DFT results

DD-PBE0 gives an O vacancy in amorphous In-Ga oxide (In:Ga = 2:1) (180-atom sample no. 4, Fermi level at the conduction band minimum, against ½O2) (remark: a learned potential made the glass; not checked against measurements) a minimum formation energy among the sites for charge +2 of 2.20 eV and a minimum formation energy among the sites for charge 0 of 2.79 eV. rev-vdW-DF2 gives the reaction CH3NCH2CH* → CH3N* + CH2CH* on Ni/Si-terminated NiSi(111) (remark: not checked against measurements) a reaction energy with each species adsorbed separately of -0.58 eV. transition-state theory on HSE06-D3(BJ)//r²SCAN+rVV10 predicts that the reaction Ru(C6H6)(chd) → C12H13Ru* + H* (by C-H scission; Ru(C6H6)(chd) = (benzene)(1,3-cyclohexadiene)ruthenium) on model native oxide of Mo: a-MoO3, 4.1 OH nm⁻² (in-plane cell area 1.46 nm², pressure of the gas 10 Pa) (remark: r2SCAN+rVV10 missed its lab check on sticking probabilities; a lower path may exist; an upper limit; its electronic state is in doubt; one patch of a glass that a learned potential made; with estimated vibrations) has a base-10 logarithm of the unimolecular rate constant from the adsorbed state in s⁻¹ at 250 °C of -0.3. r²SCAN-D4//ωB97X-D3(BJ) gives the gas-phase EI fragmentation pathway RhCl(PF3) + e⁻ → Rh(PF3) + Cl⁺ + 2e⁻ (remark: not checked against measurements; a ground state's spin is unsure) a 0 K thermochemical threshold energy of 16.42 eV. rev-vdW-DF2 gives interstitial O in the subsurface of Si-terminated tetragonal WSi2(112) (energetically most favourable site up to 2.15 Å into the slab, at 1.2 O atoms per square nanometre) (remark: a host atom moved far off its site) a maximum host-atom displacement Δr_max of 1.24 angstrom and an elastic strain energy stored in the host lattice of 1.99 eV. scalar-relativistic LDA predicts that an isolated neutral Ge–Br atom pair (zero of energy at infinitely separated atoms, lowest electronic state obtained) (remark: not checked against measurements) has an energy relative to the separated atoms at R = 1.2 Å of 50.49 eV, an energy relative to the separated atoms at R = 1.3 Å of 31.79 eV, an energy relative to the separated atoms at R = 1.4 Å of 19.21 eV, an energy relative to the separated atoms at R = 1.5 Å of 10.75 eV, an energy relative to the separated atoms at R = 1.6 Å of 5.097 eV and an energy relative to the separated atoms at R = 1.8 Å of -1.087 eV. HSE06-D3(BJ)//r²SCAN+rVV10 gives the reaction O-Sn(NMe2)3* → O-Sn(NMe2)(NMeCH2)* + HNMe2 (hydrogen transfer between ligands; following O-H* + Sn(NMe2)4 → O-Sn(NMe2)3* + HNMe2; the grafted Sn is bonded to one O of the surface) on hydroxylated α-cristobalite SiO2(101) with 4.9 single silanols per nm² (surface supercell of 1.63 nm²) (remark: not checked against measurements; a lower path may exist; other bonds change too) a reverse reaction barrier relative to the adsorbed product state of 2.24 eV. a collision-limit estimate on r²SCAN-D4//PBE0-D3(BJ) gives the gas-phase reaction Zr(vinyl)4 → Zr(vinyl)3 + vinyl (remark: not checked against measurements) a log₁₀ of the upper-bound high-pressure-limit rate coefficient in s⁻¹ at 200 °C of -13.3, a log₁₀ of the upper-bound high-pressure-limit rate coefficient in s⁻¹ at 300 °C of -7.7 and a log₁₀ of the upper-bound high-pressure-limit rate coefficient in s⁻¹ at 400 °C of -3.7. scalar-relativistic r²SCAN predicts that an isolated neutral Cr–Cu atom pair (lowest electronic state found, head-on collision, vs. center-of-mass energy) (remark: not checked against measurements) has an internuclear separation at closest approach for E = 1 eV of 1.751 angstrom, an internuclear separation at closest approach for E = 3 eV of 1.629 angstrom, an internuclear separation at closest approach for E = 10 eV of 1.417 angstrom, an internuclear separation at closest approach for E = 30 eV of 1.191 angstrom, an internuclear separation at closest approach for E = 100 eV of 0.939 angstrom and an internuclear separation at closest approach for E = 300 eV of 0.720 angstrom. PW6B95-D3(BJ)//ωB97X-D3(BJ) predicts that the gas-phase silylation WH2Cp2 + SiH4 → WH2(SiH3)Cp + CpH (remark: not checked against measurements; strong spin-orbit coupling is left out) has a TS enthalpy at 298 K relative to separated reactants (singlet pathway, step 2 of 2) of 155.7 kJ mol⁻¹. CCSD(T)//ωB97X-D3(BJ) gives gaseous Mo(OH)3 (name: trihydroxomolybdenum) (remark: not checked against measurements; spin-contaminated) a vertical electron affinity EA_v of 0.61 eV, an adiabatic electron affinity of 0.85 eV and a vertical detachment energy of the anion of 0.97 eV. r²SCAN on HSE06 geometries gives O_N-V_Al in wurtzite AlN (charge -1, spin 1/2, about C1 symmetry, nucleus: N with 3 Al at 1.80 Å, 3.45 Å from the atom with the most spin) a ¹⁴N nuclear quadrupole coupling constant of -0.26 MHz and a spin density integrated over the atom's Voronoi cell of 0.083 electrons. transition-state theory with Eckart tunneling on ωB97M-V//ωB97X-D3(BJ) (ωB97X-V for some structures) gives the gas-phase oxidative addition MoCp(CO)(NO) + CH3OH → MoH(CH3O)Cp(CO)(NO) (remark: this method missed its lab check on rates; may be far slower at low pressure) a log10 of the fraction of collisions leading to reaction at 100 °C (high-pressure limit) of -6.1, a log10 of the fraction of collisions leading to reaction at 200 °C (high-pressure limit) of -6.1, a log10 of the fraction of collisions leading to reaction at 300 °C (high-pressure limit) of -6.0 and a log10 of the fraction of collisions leading to reaction at 400 °C (high-pressure limit) of -5.9. PBE0-D3(BJ) on r²SCAN+rVV10 geometries predicts that one NH3 molecule in amorphous hydrogenated silicon carbonitride (a-SiCN:H) containing 39 at.% hydrogen (Si36N22C28H54 model) (at the minimum-energy site of one simulation cell, centre 0.33 Å from the closest atom of the guest-free glass, closest contact N···Si = 1.80 Å) (remark: not checked against measurements; the glass is a bond-switching model; bonds of the glass change) has an E_sol (vs. free gas, < 0 if bound) of -1.43 eV. PBE0-D3(BJ)//ωB97X-D3(BJ) gives gaseous SnMe2(OH) (name: hydroxodimethyltin) (remark: not checked against measurements) a vertical ionization energy of 7.54 eV, an adiabatic ionization energy of 6.61 eV, a vertical electron affinity EA_v of 1.12 eV, an adiabatic electron affinity of 1.76 eV and a vertical detachment energy of the anion of 2.31 eV. RPBE ΔSCF on r²SCAN+rVV10 geometries predicts that a Ti atom (bonded to 4 N) of gaseous tetrakis(diethylamido)titanium (Ti(NEt2)4) (molecule in vacuo) (remark: its calibration, in a metal, may not carry over; less sure for a transition metal in a compound) has a Ti 2p3/2 BE (vs. E_vac, one-point calibration to experiment) of 460.17 eV. r²SCAN gives Mo self-diffusion along the Σ17 (530)[001] symmetric tilt grain boundary in bcc Mo (remark: this method missed its lab check) an activation energy for diffusion along [001] (including any defect formation energy) of 2.27 eV and an activation energy for diffusion along [3-50] (including any defect formation energy) of 2.54 eV. LC-ωPBE-D3(BJ)/SMD//B3LYP-D4 gives the aqueous cleavage of the Si-F bond of Si(SiH3)3-F (a cluster model of silicon after a halogen's etch) by water (helped by NH4⁺) (3 more waters included explicitly, 1 mol dm⁻³ etchant, proceeds directly with no adduct) (remark: this method missed its lab check) a relative Gibbs energy of the pre-reactive complex (25 °C, separated reactants as zero) of 25.6 kJ mol⁻¹, a Gibbs energy at 25 °C of the activated complex (formation of Si–O, rupture of Si–F, 4 hydrogen transfers) taking the separated reactants as zero of 76.0 kJ mol⁻¹ and a G(product complex) − G(separated reactants) at 25 °C of 33.9 kJ mol⁻¹. ωB97M-V without VV10//ωB97X-D3(BJ) predicts that gaseous YCl3(C2H4) (name: trichloro(ethylene)yttrium) (remark: not checked against measurements) has a mean static electronic polarisability of 15.4 Å3. rev-vdW-DF2 predicts that solid Mn(C5H4tBu)2 (molecular solid, P21/c, 2 f.u. per primitive cell) (remark: this method missed its lab check on differences between like compounds; this functional's sublimation energies depend on the pseudopotentials) has a static energy of sublimation ΔE_sub, phonons and molecular vibrations excluded of 111.1 kJ mol⁻¹, a ΔH_subl at 298 K (est., static energy less 2RT) of 106.2 kJ mol⁻¹, a static sublimation energy without molecular relaxation of 118.9 kJ mol⁻¹ and an energy change on relaxing an isolated molecule from its crystal geometry of -7.8 kJ mol⁻¹. r²SCAN+rVV10 predicts that Ta_4/O-TiN(111) (full O layer on the next N sites) (remark: an idealized termination; this method missed its lab check; reactions weren't searched for, so a lower one may exist) has a ΔE (surface-bond-breaking vs lowest-energy intact configuration) of -4.51 eV. B2GP-PLYP-D3(BJ)//ωB97X-D3(BJ) predicts that the gas-phase ion-pair formation e⁻ + Nb(NtBu)F2 → Nb(NtBu)F⁺ + F⁻ + e⁻ (remark: not checked against measurements) has a 0 K thermochemical threshold energy of 9.81 eV. r²SCAN+rVV10 predicts that Zr(NMe2)4 adsorbed on 4H-SiC(0001), with one OH on each top Si atom (molecularly adsorbed at 1.02 per nm²) (remark: not checked against measurements; an idealized termination; at best metastable, as a reacted form is lower in r2SCAN+rVV10) has an adsorption energy (negative if bound) of -1.08 eV. LAK on r²SCAN geometries predicts that an O atom (bonded to 3 In; to 4 In without the defect; 3.54 Å from the defect) at interstitial H (charge -1; as a hydroxyl; nearest metals Zn at 2.5 Å, In at 2.7 Å, In at 2.7 Å, Ga at 2.9 Å and Ga at 3.6 Å) in amorphous InGaZnO4 of low density (4.75 g/cm³) (remark: such values missed their lab check; a learned potential made the glass; it may ionize in a larger cell; metals trap two of the electrons, and in HSE06 such forms are almost never as stable as charge +1) has a ¹⁷O NMR quadrupolar coupling parameter C_Q of 3.50 MHz.